compound	space group	method	result
K2Li4SbP	Pmm2	r2SCAN with spin–orbit coupling	valence-band spin-splitting energy 0.00 meV; CB spin splitting 0.00 meV; coefficient α of the linear-in-k spin splitting in the conduction band 0.07 eV Å
NiIr3Sb8	P2/m	r²SCAN	unscreened free-carrier plasma energy ħω_p 3.66 eV; smallest principal Drude plasma energy ħω_p 2.55 eV; energy of the lowest-lying plasmon 18.31 eV; solar absorptance at zero transmittance 51 %; T_lum (film thickness 10 nm) 25 %; hyperbolic bandwidth 0.00 eV
Zr3PtAu2Al3	P-62m, No. 189	r²SCAN	interband contribution to ε2 at 0.5 eV 24; interband contribution to ε2 at 0.75 eV 37; interband contribution to ε2 at 1 eV 37; interband contribution to ε2 at 1.25 eV 33; interband contribution to ε2 at 1.5 eV 24; interband contribution to ε2 at 2 eV 23
AgS	P6_3/mmc, No. 194	r²SCAN	lightness in the CIE L*a*b* color space 42; a* 15; CIELAB yellow-blue coordinate b* -9; chroma C* 17
K3Bi3TiS8	R-3m, No. 166	r2SCAN+rVV10	CBM effective mass 1.20 m0
C18H48Si4Sn	R3, No. 146	r2SCAN+rVV10	number of 5s electrons per tin atom in filled states 1.3; VBM-referenced center of mass of the occupied Sn 5s partial DOS -5.95 eV; number of 5p electrons per tin atom in filled states 2.9; VBM-referenced center of mass of the occupied Sn 5p partial DOS -0.62 eV; number of 3p electrons per silicon atom in filled states 2.1; number of 2p electrons per carbon atom in filled states 3.5
ScRu2Sn	P4/mmm, No. 123	r²SCAN	K0 184 GPa
BaAu2Sn2	I4/mmm	r²SCAN	lightness in the CIE L*a*b* color space 81; a* 5; CIELAB yellow-blue coordinate b* 14; chroma C* 15
YFe5	F-43m, No. 216	r²SCAN	mean Bader charge on yttrium atoms 1.50 e; mean Bader charge on iron atoms -0.30 e
HfMn2	R-3m, No. 166	r²SCAN	mean Bader charge on hafnium atoms 1.18 e; mean Bader charge on manganese atoms -0.59 e
MgHf4Co5	P4/mmm, No. 123	r²SCAN	number of 5d electrons per hafnium atom in filled states 3.2; EF-referenced center of mass of the occupied Hf 5d partial DOS -2.63 eV; number of 3d electrons per cobalt atom in filled states 7.8; EF-referenced center of mass of the occupied Co 3d partial DOS -2.32 eV
Y2Cr2O7	C2/m, No. 12	r2SCAN+U	hole mass 10° off the bc-plane normal 10 m0; mh* along b 12 m0; hole eff. mass (10° from c) 29 m0